[DFT (PBE)] Al5As4Sb (I-4m2), neutral arsenic vacancy (V(As)) (site 2 of 2), 30-atom supercell, referenced to the pure elements (remark: doubtful: it includes the strain energy of another functional's geometry): E_f = 3.92 eV
[SevenNet-l3i5 (machine-learned potential)] MgZnSi2N4 (Pc), neutral nitrogen vacancy (V(N)) (site 4 of 4), 32-atom supercell, referenced to the pure elements: E_f = 5.31 eV
[PET-OMAD-S+D3(BJ) (machine-learned potential)] Hf3SSe5 (Cm), neutral Hf vacancy (next to 1 S and 5 Se), 27-atom cell, from the pure elements: E_f = 7.07 eV
[PET-OMat-S (machine-learned potential)] Ti2CN (P4/mmm), neutral nitrogen vacancy (V(N)), 32-atom supercell, referenced to the pure elements: E_f = 2.80 eV
[DFT (PBEsol)] NbP (I41md), neutral P-on-Nb antisite, 36-atom cell, P-rich (remark: doubtful): E_f = 1.93 eV
[DFT (PBEsol)] SnSiGe2 (P3m1), neutral native silicon interstitial (Si(i)), 36-atom supercell, referenced to the pure elements: E_f = 2.17 eV
[PBE+D3(BJ)] W2S3Se (P3m1), neutral S-on-Se antisite (site 1 of 2), 36-atom cell, from the pure elements: E_f = -0.65 eV
[DFT (r2SCAN)] Ga4PAs3 (R3m), neutral native gallium interstitial (Ga(i)), 32-atom supercell, referenced to the pure elements (remark: doubtful: it includes the strain energy of another functional's geometry): E_f = 3.60 eV
[MACE-MPA-0 (machine-learned potential)] In3P2As (C222), neutral native indium interstitial (In(i)), 24-atom supercell, referenced to the pure elements: E_f = 2.53 eV
[PET-OMat-S+D3(BJ) (machine-learned potential)] Sc4MgZnS8 (F-43m), neutral antisite zinc on the scandium sublattice (Zn(Sc)), 28-atom supercell, referenced to the pure elements: E_f = 4.80 eV
[DFT-LDA] CrSiTe3 (R-3), neutral Si-on-Te antisite, 30-atom cell, from the pure elements (remark: doubtful: it includes the strain energy of another functional's geometry): E_f = 1.94 eV
[DFT (PBE)] CdZn5S6 (P3m1), neutral lithium interstitial (Li(i)), 36-atom supercell, referenced to the pure elements: E_f = 0.59 eV